Calculated properties

| formula | symmetry | case | theory | remark | result |
|---|---|---|---|---|---|
| Ir3Rh | P4/mmm | Ni substituting for Ir (next to 12 Ir), 1 in 24 | BEEF-vdW | doubtful: it includes the strain energy of another functional's geometry | ΔE_sub 0.14 eV |
| Cs2PdI2Cl4 (100) surface | I4/mmm | slab thickness = 4.0 Å | hybrid DFT (HSE06) | - | electron affinity 4.66 eV |
| ordered Cd0.4Hg0.2Zn0.4Se | R3m | - | Stillinger-Weber (force field) | - | C44 22.26 GPa; Poisson's ratio (Voigt–Reuss–Hill average) 0.299; longitudinal acoustic velocity (polycrystalline average) 3.923 km/s; S-wave velocity of the polycrystalline material 2.101 km/s; θ_D from elastic constants 236.9 K |
| LaRuSbO6 (11-20) surface | P312 | slab thickness = 5.3 Å | hybrid DFT (HSE06) | - | largest atomic spin magnetic moment 0.885 μ_B |
| La2AlSi | Pmc21 | Pb_{Si}, on 1 of 8 sublattice sites | GAM | - | DOS within ~0.4 eV of E_F 1.073 states/eV per atom |
| Sn2InSbSe5 | Cmc21 | ultrathin sheet, 1-layer slab | rVV10 | - | electron affinity 4.03 eV |
| Zr6MnSnPb | P-6 | - | HISS | - | mean atomic volume 21.7 Å^3/atom |
| MoMn2Co | Fm-3m | neutral Mo vacancy, 32-atom cell, from the pure elements | BEEF-vdW | doubtful: it includes the strain energy of another functional's geometry | E_f 1.45 eV |
| Hf2Ta2Se2Te5S | Cm | - | rVV10 | doubtful: the cells may differ in a second way, such as a distortion that only some of them made, so their differences needn't come from the stated change | DOS within ~0.4 eV of E_F 0.435 states/eV per atom; HfTaSeTe3–HfTaSeS3 mixing energy (Pm endmembers as reference) 3.278 meV atom⁻¹ |
| Ti2IrSi2 | P4/mbm | - | hybrid DFT (HSE06) | - | DOS within ~0.2 eV of E_F 0.325 states/eV per atom |
| TaRuCoZn | F-43m | (110) surface, 4.2 Å film | hybrid DFT (HSE06) | doubtful: it includes the strain energy of another functional's geometry | specific surface energy 2.63 J/m² |
| Y2ZrAs3 | I4/mmm | (001) surface, 16.8 Å film | DFT (r2SCAN) | - | work function 3.23 eV |